Computed values

| Compound | Symmetry | Functional | Sb quadrupolar coupling magnitude [MHz] | Highest pure quadrupole resonance frequency of antimony [MHz] | Principal component of the electric field gradient at the oxygen site [×10²¹ V/m²] | Asymmetry parameter of the electric field gradient at O | O quadrupolar coupling magnitude [MHz] | Highest pure quadrupole resonance frequency of oxygen [MHz] |
|---|---|---|---|---|---|---|---|---|
| ReSbOF$_{9}$ | P2$_{1}$/c | r2SCAN+rVV10 | 167 | 45.1 | 4.10 | 0.81 | 2.54 | 0.692 |